Calculations on an O atom (bonded to 1 In, 1 Ga and 1 Zn; 3.81 Å from the defect) at interstitial H (charge -1; as a hydroxyl; nearest metals Ga at 2.4 Å, Zn at 2.7 Å, In at 2.7 Å, In at 2.9 Å and Ga at 2.9 Å) in amorphous InGaZnO4 of low density (4.75 g/cm³) with r²SCAN (remark: not checked against measurements; a learned potential made the glass; it may ionize in a larger cell; metals trap two of the electrons, and in HSE06 such forms are almost never as stable as charge +1; without the cell's charged background, about 0.2 eV higher per unit of positive charge; with the core hole its sign may differ) yield an initial-state ΔBE(O 1s) vs. the O mean in the defect-free film of -0.19 eV and an initial-state oxygen 1s core-electron binding energy minus that of the same atom without the defect of 0.04 eV.
With r2SCAN+rVV10, we obtain for the band of the skeletal bend at N bonded to two C and Hf (mixed with the Hf-N stretch of N bonded to two C and Hf; rock of CH3 bonded to N; one mode per cell) at the reacting site before the step O-Hf(C5H5)(NMe2)2* → O-HfH(C5H5)(NMe2)* + MeN=CH2 (earlier: HfCp(NMe2)3 binds at O-H and loses NMe2 as HNMe2) on α-cristobalite SiO2(101) with 4.9 single silanols per nm² (1.6 nm² cell) a contribution of the assigned motion to the band of 36 %.